tetragonal Co2WGe3 [P-4m2], on the lattice of Co2WSi3 by SCAN+rVV10 => DOS near EF (about ±0.2 eV) 0.108 states/eV per atom